DFT results

Rh(111) with no preadsorbed species, band of the Rh-Si stretch of Si bonded to three C and Rh (mixed with the skeletal bend at Si bonded to three C and Rh; one mode per cell) at the reacting site after the step SiMe3(NMe2) → SiMe3* + NMe2*, lateral cell size 1.0 nm² by r2SCAN+rVV10 (remark: the product may have lower forms) => average length of the stretching bonds 2.366 Å, bond-projected interatomic force constant in Cartesian coordinates 5.8 eV/Å², band composition (share of the assigned motion) 49 %
amorphous phase of In-Ga-Zn-O with 2:1:3 cation stoichiometry, Ga atom (bonded to 5 O; to 4 O without the defect; 3.85 Å from the defect) at interstitial H (charge -1; as H on metal; nearest metals Zn at 1.7 Å, Zn at 1.9 Å, Zn at 2.5 Å, Zn at 2.8 Å and Zn at 3.1 Å) by LAK on r2SCAN geometries (remark: such values missed their lab check; a learned potential made the glass; usually not the lowest form at this charge; includes a lasting rearrangement of the glass) => ⁷¹Ga C_Q -7.8 MHz
MgZnSe2 [P-4m2], Ru on Mg's site, an ordered alloy, with the pure elements as reservoirs by rev-vdW-DF2 with HSE06 band edges (remark: not checked against measurements) => defect formation enthalpy with the Fermi energy at midgap 4.69 eV, preferred defect charge q with the electron chemical potential at mid-gap 1 e
clean wz-ZnO(10-10) surface, ordered monolayer of the phosphonic acid C11H25O4P (R-PO(OH)2 → RPO3H* + H*, R = 11-hydroxyundecyl, H* on a surface anion), 2-molecule cell, 2.39 molecules/nm² by rev-vdW-DF2 (remark: protons moved, so the layer isn't quite the equation's product) => count of tail torsion angles in the gauche state 0 per cell, number of adsorbate–surface bonds averaged over the molecules 2 per molecule, mean bonding distance between oxygen in the molecule and zinc in the surface 1.94 Å
β-Si₃N₄ (0001) surface with NH₂ and NH densities of 6.0 and 6.0 nm⁻², respectively, reaction CoCp(CO)2 → Co(C5H5)(CO)* + CO (neutral ligand's displacement), 1.50 nm² slab cell by HSE06-D3(BJ)//r2SCAN+rVV10 with a ωB97M-V cluster correction (remark: not checked against measurements) => adsorption energy before reaction, E(adsorbed) − E(separated) -0.57 eV, ΔE_rxn from the separated reactants to the separated products 0.35 eV, pre-desorption reaction energy, from separated reactants to adsorbed products 0.21 eV, E_des (product) 0.14 eV
LiAl (lithium aluminide) [No. 227], O_Li-derived rearranged defect by LAK + defect scattering theory (remark: not checked against measurements; a host atom left its site as it relaxed) => residual resistivity per atomic percent in the dilute limit 164 μΩ cm per at.%
Ga-Zn-O in the amorphous phase (Ga:Zn at. ratio 5:1), Ga atom (bonded to 4 O at 1.81 to 1.86 Å), melt-quench model no. 7, without defects by r2SCAN (remark: such values missed their lab check; a learned potential made the glass) => ⁷¹Ga C_Q 8.9 MHz, asymmetry ηQ of the quadrupole coupling tensor 0.88
wurtzite GaN [P63mc], interstitial W, charge +2, spin 1, about Cs symmetry, nucleus: Ga with 4 N at 1.93 to 2.00 Å, 4.54 Å from the atom with the most spin by r2SCAN on HSE06 geometries => CQ(⁶⁹Ga) 17.1 MHz, site spin magnetisation (Voronoi-cell integration) 0.015 electrons